rhombohedral Bi2Se3 [R-3m], Ir on Bi's site, with the pure elements as reservoirs | rev-vdW-DF2 with HSE06 band edges (remark: not checked against measurements) | formation energy ΔEf with the Fermi level at the center of the bandgap 1.27 eV | favored charge state for the Fermi level at the gap center 0.00 e
cubic MgZn7Se8 [F-43m], Be_Mg, ordered alloy, chemical potentials referenced to the elemental phases | hybrid DFT (HSE06) (remark: not checked against measurements) | formation energy ΔEf with the Fermi level at the center of the bandgap 0.88 eV | favored charge state for the Fermi level at the gap center 0.00 e | energy of formation for net charge 0 with the electron chemical potential at the VBM 0.88 eV
rhombohedral Bi3SbTe6 [R-3m], As_i, ordered alloy, chemical potentials referenced to the elemental phases | hybrid DFT (HSE06) (remark: a lower state may be missing; not checked against measurements) | formation energy ΔEf with the Fermi level at the center of the bandgap 1.70 eV | favored charge state for the Fermi level at the gap center 3 e | energy of formation for net charge +3 with the electron chemical potential at the VBM 0.62 eV | energy of formation for net charge +1 with the electron chemical potential at the VBM 1.48 eV | energy of formation for net charge -1 with the electron chemical potential at the VBM 2.36 eV
ordered GeSe$_{0.75}$S$_{0.25}$ [P-1, No. 2], Er substituting for Ge, an ordered alloy, on the 2i site with 1 S + 2 Se neighbours at a mean 2.53 Å, with the pure elements as reservoirs | r²SCAN+rVV10 with HSE06 band edges (remark: the guest's 4f shell is frozen; not checked against measurements) | formation energy ΔEf with the Fermi level at the center of the bandgap -3.65 eV | favored charge state for the Fermi level at the gap center 1 e